The (103) surface of TiMnCo (space group Imma) was studied in r²SCAN, where its work function Φ equals 4.10 eV.

Within r2SCAN+U, Ba7Fe8PdAs16O44 (space group #6) is found to have a largest atom-resolved magnetic moment of 3.73 μB, a saturation magnetization of 0.00 T and an energy change from FM to the most stable non-FM ordering of -176 meV per magnetic atom.

Li15Al16O32 (space group #166) was studied in r²SCAN, where its formation enthalpy equals -2.93 eV/atom.

Within r²SCAN, Ti4WC4N (space group #12) is found to have a volume of 10.0 Å3/atom.

Within r²SCAN, the Hf5W3O19(100) surface (space group #2) is found to have a H2O adsorption energy at a metal or metalloid cation site of -1.27 eV, a NH3 adsorption energy at a metal or metalloid cation site of -1.66 eV and an adsorption energy difference (H2O minus NH3) at a metal or metalloid cation site of 0.39 eV.

Within r²SCAN, Ag2Hg2PdF18 (space group #147) is found to have a volume of 14.3 Å3/atom.

Within r²SCAN, NaZrPd6 (space group #139) is found to have a formation enthalpy of -0.45 eV/atom.

Within PBEsol, ZrPt5Al (space group #123) is found to have a formation enthalpy of -0.93 eV/atom.

Hf2GaAl (space group #38) was studied in r²SCAN, where its spin polarization of the current (negative for minority spin) equals 0.00 %, its lowest plasma frequency ωp along any direction equals 3.83 eV, its maximum plasma frequency over all directions equals 6.77 eV, its resistivity × mean free path (ρλ) equals 11.7 10⁻¹⁶ Ω m², its best-axis resistivity scaling figure of merit ρ0 × λ equals 6.7 10⁻¹⁶ Ω m² and its resistivity–mean free path product along the least favorable axis equals 20.8 10⁻¹⁶ Ω m².

La6N5F (space group #15) was studied in r²SCAN, where its volume equals 18.4 Å3/atom.

Within r2SCAN+rVV10, In3Se3S (space group #164) is found to have a formation enthalpy of -0.66 eV/atom.

The (0001) surface of V4Pd2C3 (space group P-3m1) was studied in r²SCAN, where its ΔE_ads(CO) at the r²SCAN level equals -1.13 eV.

A neutral N vacancy defect (Vac(N)) in Li23Zr12N23 (space group #146) was studied in r²SCAN, where its total magnetic moment difference (cell with one vacancy minus perfect cell) equals 1 μB.

Interstitial He (He(i)) in Ca3Lu3Ir3PtGe2Si4 (space group #8) was studied in r²SCAN, where its E_bind (single He interstitial) equals -0.99 eV, its excess volume of the cell with one added He atom over the pristine cell equals 2.7 Å3 and its net cell magnetic moment change ΔM for one added He atom equals 0.00 μB.

Within r²SCAN, a neutral Zn vacancy defect (Vac(Zn)) in ZnIn2SiAs4 (space group #82) (Zn-rich) is found to have a defect formation enthalpy ΔHf of 2.54 eV.

Within r²SCAN, YThFeCo3Al2 (space group #51) is found to have a bulk modulus B of 86 GPa.

Ta4V2Re4O29 (space group C2) was studied in HSE06, where its theoretical smallest valence-to-conduction band separation at the same k-point equals 2.85 eV.

Within r²SCAN, CsSc2ZrAsTe3 (space group R3m) is found to have a bulk modulus B of 50 GPa.

Within HSE06, Mg(BF4)F (space group C2/c) is found to have a theoretical bandgap of 10.01 eV.

Cs4Hf5O12 (space group #164) was studied in r2SCAN+rVV10, where its formation enthalpy equals -3.18 eV/atom.

V27ON26 (space group P-6m2) (no spin) was studied in r²SCAN, where its theoretical bandgap equals 0.00 eV.

A neutral Sb vacancy in Ca5Ag2Sb (space group I4/mcm) (Sb-rich) was studied in r2SCAN+rVV10, where its defect formation enthalpy ΔHf equals 3.40 eV.

ErMo15C8 (space group Cm) was studied in r²SCAN, where its volume equals 12.8 Å3/atom.

Within r²SCAN, the Co3Ni(111) surface (space group #221) (slab: large) is found to have a ΔE_ads(H2O) at the r²SCAN level of -0.42 eV, a ΔE_ads(NH3) at the r²SCAN level of -0.82 eV and a r²SCAN relative adsorption energy ΔΔE_ads(H2O − NH3) of 0.40 eV.